Computed values

When Cu2HgSnTe3S (Cm) is calculated with r²SCAN+rVV10, the bulk modulus B is 56 GPa.

When orthorhombic Cu$_2$GeTe$_2$S (Imm2, no. 44) is calculated with DFT (r2SCAN), the bulk modulus B is 61 GPa.

We ran DFT (r2SCAN) on SrGaGe (P63/mmc) and found that its bulk modulus B is 51 GPa.

We ran DFT (r2SCAN) on monoclinic Fe$_4$Ge$_3$As (Pm, no. 6) and found that its bulk modulus B is 122 GPa.

We ran DFT (r2SCAN) on orthorhombic MoRu$_2$ (Cmcm, no. 63) and found that its bulk modulus B is 310 GPa.

When trigonal Sc$_9$Ga$_3$O$_2$ (P$\bar{3}$m1, no. 164) is calculated with DFT (r2SCAN), the bulk modulus B is 94 GPa.

When cubic MgSc$_2$O$_4$ (Fd$\bar{3}$m, no. 227) is calculated with r²SCAN+rVV10, the bulk modulus B is 159 GPa.

When tetragonal Zr$_4$TaC$_4$ (I4/m, no. 87) is calculated with DFT (PBEsol), the bulk modulus B is 208 GPa.

When cubic PdAsS (P2$_1$3, no. 198) is calculated with DFT (r2SCAN), the bulk modulus B is 110 GPa.

When orthorhombic CsLaZnTe$_3$ (Cmcm, no. 63) is calculated with r²SCAN+rVV10, the bulk modulus B is 20 GPa.

We ran r²SCAN+rVV10 on Sc4GaTe3 (P2/c) and found that its bulk modulus B is 67 GPa.

When orthorhombic YPt$_4$ (Imma, no. 74) is calculated with DFT (PBEsol), the bulk modulus B is 201 GPa.

When CuHgMn2O6 (C2/m) is calculated with r²SCAN+U, the bulk modulus B is 81 GPa.

We ran r²SCAN+rVV10 on B2 LaZn and found that its bulk modulus B is 51 GPa.

When La5Te7 (C2/m) is calculated with DFT (r2SCAN), the bulk modulus B is 46 GPa.

When tetragonal AcPt$_2$Zn$_4$ (P4$_2$/mnm, no. 136) is calculated with DFT (r2SCAN), the bulk modulus B is 107 GPa.

When monoclinic Ni$_2$PdSi$_4$ (C2/m, no. 12) is calculated with DFT (r2SCAN), the bulk modulus B is 168 GPa.

When monoclinic Ca$_3$AuGe$_3$ (C2/m, no. 12) is calculated with DFT (r2SCAN), the bulk modulus B is 56 GPa.

When Ba6PtAg (C2) is calculated with DFT (r2SCAN), the bulk modulus B is 10 GPa.

We ran DFT (r2SCAN) on Na2SnS3 (Cmc21) and found that its bulk modulus B is 26 GPa.

When DyMoC2 (Pnma) is calculated with DFT (r2SCAN), the bulk modulus B is 210 GPa.

We ran DFT (r2SCAN) on tetragonal Li$_2$SrSiSe$_4$ (I$\bar{4}$2m, no. 121) and found that its bulk modulus B is 39 GPa.

We ran r²SCAN+rVV10 on ScAsTe (Pnma) and found that its bulk modulus B is 77 GPa.

When triclinic Sr$_4$TiN$_4$ (P$\bar{1}$, no. 2) is calculated with r²SCAN+rVV10, the bulk modulus B is 81 GPa.

When trigonal Ca$_3$Au$_2$Zn$_2$P$_4$ (P$\bar{3}$m1, no. 164) is calculated with DFT (r2SCAN), the bulk modulus B is 76 GPa.

We ran r²SCAN+U on monoclinic Mg$_2$Ru$_3$O$_8$ (C2/m, no. 12) and found that its bulk modulus B is 134 GPa.

When Y2NiIn2Sn4 (Cmmm) is calculated with DFT (r2SCAN), the bulk modulus B is 67 GPa.

We ran DFT (r2SCAN) on tetragonal ScZrTi$_2$As$_2$ (I4mm, no. 107) and found that its bulk modulus B is 127 GPa.

We ran DFT (r2SCAN) on triclinic Zr$_7$N$_8$ (P$\bar{1}$, no. 2) and found that its bulk modulus B is 234 GPa.

We ran r²SCAN+rVV10 on Nb3Al2 (P4/mbm) and found that its bulk modulus B is 168 GPa.

When monoclinic Ag$_2$HgSiSe$_2$S$_2$ (C2, no. 5) is calculated with DFT (r2SCAN), the bulk modulus B is 49 GPa.

We ran DFT (r2SCAN) on Sc2FeSi2 (C2/m) and found that its bulk modulus B is 110 GPa.